First-principles data

With r2SCAN+U, we obtain for NaFeCr2O8 (#12) a mean net atomic charge of Na from Bader analysis of 0.91 e, a mean net atomic charge of Fe from Bader analysis of 2.03 e, a mean net atomic charge of Cr from Bader analysis of 2.22 e and a mean net atomic charge of O from Bader analysis of -0.92 e.
With r2SCAN, we obtain for TiTa3Mn2 (#123) a mean net atomic charge of Ti from Bader analysis of 0.95 e, a mean net atomic charge of Ta from Bader analysis of 0.18 e and a mean net atomic charge of Mn from Bader analysis of -0.74 e.
With r2SCAN, we obtain for ZrNiCu (#63) a mean net atomic charge of Zr from Bader analysis of 1.53 e, a mean net atomic charge of Ni from Bader analysis of -1.09 e and a mean net atomic charge of Cu from Bader analysis of -0.45 e.
Calculations on Mn2TiS4 (#12) with r2SCAN yield a mean net atomic charge of Mn from Bader analysis of 1.27 e, a mean net atomic charge of Ti from Bader analysis of 1.82 e and a mean net atomic charge of S from Bader analysis of -1.09 e.
Calculations on RbLiWS4 (#11) with r2SCAN+rVV10 yield a mean net atomic charge of Rb from Bader analysis of 0.86 e, a mean net atomic charge of Li from Bader analysis of 0.89 e, a mean net atomic charge of W from Bader analysis of 1.80 e and a mean net atomic charge of S from Bader analysis of -0.89 e.
With r2SCAN, we obtain for Y3In2Ga3O12 garnet a mean net atomic charge of Y from Bader analysis of 2.29 e, a mean net atomic charge of In from Bader analysis of 1.98 e, a mean net atomic charge of Ga from Bader analysis of 1.90 e and a mean net atomic charge of O from Bader analysis of -1.38 e.
With r2SCAN+U, we obtain for CaMn2O4 (#11) a mean net atomic charge of Ca from Bader analysis of 1.61 e, a mean net atomic charge of Mn from Bader analysis of 1.77 e and a mean net atomic charge of O from Bader analysis of -1.29 e.
Calculations on ordered Ba0.5Sr0.5GaSi (#164) with r2SCAN yield a mean net atomic charge of Ba from Bader analysis of 1.15 e, a mean net atomic charge of Sr from Bader analysis of 1.35 e, a mean net atomic charge of Ga from Bader analysis of -0.41 e and a mean net atomic charge of Si from Bader analysis of -0.84 e.
Calculations on Ba2FeAs2O6 (#12) with r2SCAN+U yield a mean net atomic charge of Ba from Bader analysis of 1.59 e, a mean net atomic charge of Fe from Bader analysis of 1.54 e, a mean net atomic charge of As from Bader analysis of 1.64 e and a mean net atomic charge of O from Bader analysis of -1.33 e.
With r2SCAN+rVV10, we obtain for Rb3Zr2P5S18 (#9) a mean net atomic charge of Rb from Bader analysis of 0.87 e, a mean net atomic charge of Zr from Bader analysis of 2.17 e, a mean net atomic charge of P from Bader analysis of 1.64 e and a mean net atomic charge of S from Bader analysis of -0.84 e.
Calculations on BaPt2Ga2 (#129) with r2SCAN yield a mean net atomic charge of Ba from Bader analysis of 1.31 e, a mean net atomic charge of Pt from Bader analysis of -1.14 e and a mean net atomic charge of Ga from Bader analysis of 0.48 e.
With r2SCAN, we obtain for Sc2Ti3TaN6 (#12) a mean net atomic charge of Sc from Bader analysis of 1.77 e, a mean net atomic charge of Ti from Bader analysis of 1.83 e, a mean net atomic charge of Ta from Bader analysis of 2.15 e and a mean net atomic charge of N from Bader analysis of -1.86 e.
With r2SCAN, we obtain for NaEuTi2O6 (Pmn21) a mean net atomic charge of Na from Bader analysis of 0.89 e, a mean net atomic charge of Eu from Bader analysis of 2.08 e, a mean net atomic charge of Ti from Bader analysis of 2.34 e and a mean net atomic charge of O from Bader analysis of -1.27 e.
Calculations on Hf4AlAsN2 (P-6m2) with r2SCAN yield a mean net atomic charge of Hf from Bader analysis of 1.60 e, a mean net atomic charge of Al from Bader analysis of -0.90 e, a mean net atomic charge of As from Bader analysis of -1.50 e and a mean net atomic charge of N from Bader analysis of -2.00 e.
With r2SCAN+rVV10, we obtain for C18H14BrNO2 (#2) a mean net atomic charge of C from Bader analysis of 0.16 e, a mean net atomic charge of H from Bader analysis of 0.06 e, a mean net atomic charge of O from Bader analysis of -1.16 e, a mean net atomic charge of N from Bader analysis of -1.24 e and a mean net atomic charge of Br from Bader analysis of -0.09 e.
Calculations on Li3PrSe3 (#148) with r2SCAN yield a mean net atomic charge of Li from Bader analysis of 0.88 e, a mean net atomic charge of Pr from Bader analysis of 1.90 e and a mean net atomic charge of Se from Bader analysis of -1.52 e.
With r2SCAN, we obtain for NbAuIn2 (#123) a mean net atomic charge of Nb from Bader analysis of 0.80 e, a mean net atomic charge of Au from Bader analysis of -1.07 e and a mean net atomic charge of In from Bader analysis of 0.14 e.
With r2SCAN+U+rVV10, we obtain for GdBiCuO4 (I4mm) a mean net atomic charge of Gd from Bader analysis of 2.17 e, a mean net atomic charge of Bi from Bader analysis of 1.91 e, a mean net atomic charge of Cu from Bader analysis of 1.06 e and a mean net atomic charge of O from Bader analysis of -1.29 e.
With r2SCAN, we obtain for La3Rh2Zn4 (#12) a mean net atomic charge of La from Bader analysis of 1.41 e, a mean net atomic charge of Rh from Bader analysis of -1.32 e and a mean net atomic charge of Zn from Bader analysis of -0.39 e.
With r2SCAN, we obtain for Li4CaYb2As2P2 (#71) a mean net atomic charge of Li from Bader analysis of 0.85 e, a mean net atomic charge of Ca from Bader analysis of 1.40 e, a mean net atomic charge of Yb from Bader analysis of 1.43 e, a mean net atomic charge of As from Bader analysis of -2.21 e and a mean net atomic charge of P from Bader analysis of -1.61 e.
Calculations on Ba3CaCuSi6O17 (#40) with r2SCAN+U yield a mean net atomic charge of Ba from Bader analysis of 1.68 e, a mean net atomic charge of Ca from Bader analysis of 1.63 e, a mean net atomic charge of Cu from Bader analysis of 1.24 e, a mean net atomic charge of Si from Bader analysis of 3.32 e and a mean net atomic charge of O from Bader analysis of -1.64 e.
With r2SCAN, we obtain for NdRh2Ge2 (#139) a mean net atomic charge of Nd from Bader analysis of 1.61 e, a mean net atomic charge of Rh from Bader analysis of -0.65 e and a mean net atomic charge of Ge from Bader analysis of -0.15 e.
Calculations on Ba3Al(BO3)3 (#148) with r2SCAN yield a mean net atomic charge of Ba from Bader analysis of 1.61 e, a mean net atomic charge of Al from Bader analysis of 2.60 e, a mean net atomic charge of B from Bader analysis of 2.40 e and a mean net atomic charge of O from Bader analysis of -1.63 e.
With r2SCAN, we obtain for YRhPt2 (#123) a mean net atomic charge of Y from Bader analysis of 1.75 e, a mean net atomic charge of Rh from Bader analysis of -0.33 e and a mean net atomic charge of Pt from Bader analysis of -0.71 e.